We ran DFT-LDA on tetragonal Pb₂SeTe (001) (I4₁/amd, No. 141) (9.4 Å thick) and found that its ionization energy is 4.7 eV.

When the (010) surface of Ga2SSeTe (Cc) (13.7 Å film) is calculated with DFT (PBEsol), the ionization energy is 5.4 eV.

When a 2D sheet of monoclinic PtTeSe₄ (C2/m, No. 12) (1L nanosheet) is calculated with EV93, the ionization energy is 4.8 eV.

We ran HSE12s on a 2D sheet of monoclinic tungsten dioxydichloride (Cc, No. 9) (thickness of 3 layers) and found that its ionization energy is 9.1 eV.

When rhombohedral scandium sesquitelluride (11-20) (R-3, No. 148) (10.6 Å thick) is calculated with EV93, the ionization energy is 5.2 eV.

When tetragonal Na₂CdSnS₄ (100) (I-4, No. 82) (12.9 Å thick) is calculated with DFT (PBEsol), the ionization energy is 6.0 eV.

We ran DFT-LDA on the (11-20) surface of Pb3Sn2S2Se3 (R3m) (8.4 Å film) (remark: doubtful: the cells may differ in a second way, such as a distortion that only some of them made, so their differences needn't come from the stated change) and found that its ionization energy is 4.7 eV.

We ran HISS on monoclinic K₂CaSn₂S₄ (100) (C2/m, No. 12) (19.5 Å thick) and found that its ionization energy is 4.5 eV.

We ran r²SCAN+D3(BJ)-ATM on a 2D sheet of monoclinic WMoS₂Te₂ (P2/m, No. 10) (thickness of 3 layers) (remark: doubtful) and found that its ionization energy is 3.8 eV.

We ran DFT (r2SCAN) on a slab model of the (001) surface of CdHfF₆ (thickness ≈ 8 Å, H substituted for the outermost F) and found that its ionization energy is 7.4 eV.

When tetragonal Na₄OI₂ (100) (I4/mmm, No. 139) (11.6 Å thick) is calculated with hybrid DFT (HSE06), the ionization energy is 5.3 eV.

When the (110) surface of YMoN3 (Pmc21) (12.1 Å film) is calculated with DFT (r2SCAN), the ionization energy is 6.1 eV.

We ran PBEsol+D3 on a sheet of Ga4Se3S (Cm) (2 layers) (remark: doubtful) and found that its ionization energy is 5.7 eV.

When a 2D sheet of triclinic ReSTe (P-1, No. 2) (thickness of 2 layers) is calculated with HSEsol, the ionization energy is 5.5 eV.

We ran MS0 on rhombohedral MgHg₂Zn₂Te₅ (11-20) (R3m, No. 160) (8.9 Å thick) and found that its ionization energy is 5.3 eV.

We ran TM on monoclinic Cd₄HgSeTe₄ (010) (Cm, No. 8) (6.8 Å thick) and found that its ionization energy is 5.3 eV.

When a 2D sheet of rhombohedral magnesium telluride (R-3m, No. 166) (thickness of 3 layers) is calculated with r²SCAN+D4, the ionization energy is 5.9 eV.

When tetragonal CsKPdH₄ (100) (I-4m2, No. 119) (15.2 Å thick) is calculated with AM05, the ionization energy is 4.1 eV.

When a slab model of the (11-20) surface of HgZnS₂ (around 8 Å in thickness, indices relative to the ordered structure's axes) is calculated with MS-B86bl, the ionization energy is 5.8 eV.

We ran hybrid DFT (HSE06) on trigonal CdZn₂Se₂Te (11-20) (P3m1, No. 156) (4.2 Å thick) and found that its ionization energy is 6.2 eV.

When P_N in a sheet of HfNAt (substituted fraction x = 1/8) is calculated with hybrid DFT (HSE06) (remark: doubtful), the ionization energy is 5.5 eV.

We ran DFT (r2SCAN) on tetragonal Pb₄Se₃Te (110) (P4/mmm, No. 123) (9.3 Å thick) and found that its ionization energy is 4.5 eV.

When the (010) surface of MgBe2Te3 (Cc) (6.3 Å film) is calculated with hybrid DFT (HSE06), the ionization energy is 5.8 eV.

When the (001) face of celestine (strontium sulphate) (Pnma, No. 62) (3.4 Å thick) is calculated with hybrid DFT (HSE06), the ionization energy is 7.9 eV.